Simulation summary

RuF3(OH)⁺ → F⁺ + RuF2(OH) in the gas phase
functional: ωB97M-V//ωB97X-D3(BJ)
remark: not checked against measurements
dissociation energy at 0 K: 10.20 eV

the gas-phase dissociation Hf(NMe2)3(OiPr)⁻ → Hf(NMe2)3 + OiPr⁻
functional: ωB97M-V//ωB97X-D3(BJ)
remark: not checked against measurements; the ion is at best metastable
dissociation energy at 0 K: 3.01 eV

gas-phase fragmentation [Mg(NH2)]⁺ → Mg⁺ + NH2
functional: ωB97M-V//ωB97X-D3(BJ)
remark: not checked against measurements
dissociation energy at 0 K: 2.44 eV

NC4H8⁻ loss from HfCl3(NC4H8)⁻ to form HfCl3 in the gas phase, ligand: pyrrolidino
functional: ωB97M-V//ωB97X-D3(BJ)
remark: not checked against measurements
dissociation energy at 0 K: 4.29 eV

unimolecular decomposition SiFClI2⁻ → Cl + SiFI2⁻ in vacuum
functional: ωB97M-V//ωB97X-D3(BJ)
remark: not checked against measurements
dissociation energy at 0 K: 2.82 eV

OH⁺ formation by elimination of neutral GeH2 from gas-phase GeH2(OH)⁺
functional: ωB97M-V//ωB97X-D3(BJ)
remark: not checked against measurements
dissociation energy at 0 K: 8.57 eV

gas-phase dissociation ZnMe(NSi2H6)⁺ → ZnMe⁺ + NSi2H6
functional: ωB97M-V//ωB97X-D3(BJ)
remark: not checked against measurements
dissociation energy at 0 K: 2.61 eV

dissociation of gas-phase P(O)H⁺ into PO⁺ and H
functional: ωB97M-V//ωB97X-D3(BJ)
remark: not checked against measurements
dissociation energy at 0 K: 0.81 eV

O⁺ formation from CO⁺ by C loss in the gas phase
functional: ωB97M-V//ωB97X-D3(BJ)
remark: not checked against measurements; unsure, as CCSD(T) disagrees
dissociation energy at 0 K: 10.70 eV

the gas-phase dissociation SiCpCl2⁺ → SiCl2 + Cp⁺
functional: ωB97M-V//ωB97X-D3(BJ)
remark: not checked against measurements
dissociation energy at 0 K: 3.07 eV

NH3⁺ formation by elimination of neutral W(CO) from gas-phase W(CO)(NH3)⁺
functional: ωB97M-V//ωB97X-D3(BJ)
remark: not checked against measurements; a ground state's spin is unsure
dissociation energy at 0 K: 5.92 eV

gas-phase dissociation AlH2(OMe)⁻ → AlH(OMe) + H⁻
functional: ωB97M-V//ωB97X-D3(BJ)
remark: not checked against measurements
dissociation energy at 0 K: 2.89 eV

IrF3⁺ formation via neutral loss of NH2 from IrF3(NH2)⁺ in the gas phase
functional: ωB97M-V//ωB97X-D3(BJ)
remark: not checked against measurements; includes a large, rough spin-orbit shift; a ground state's spin is unsure; spin-contaminated
dissociation energy at 0 K: 3.54 eV

gas-phase dissociation GaH(OEt)⁺ → GaH + OEt⁺ (rearranged)
functional: ωB97M-V//ωB97X-D3(BJ)
remark: not checked against measurements
dissociation energy at 0 K: 1.59 eV

the gas-phase dissociation WCl5(OMe2)⁺ → WCl5⁺ + Me2O
functional: ωB97M-V//ωB97X-D3(BJ)
remark: not checked against measurements; far from the other functionals
dissociation energy at 0 K: 1.40 eV

gas-phase dissociation ZnMe(NCO)⁻ → ZnMe + NCO⁻
functional: ωB97M-V//ωB97X-D3(BJ)
remark: not checked against measurements
dissociation energy at 0 K: 1.33 eV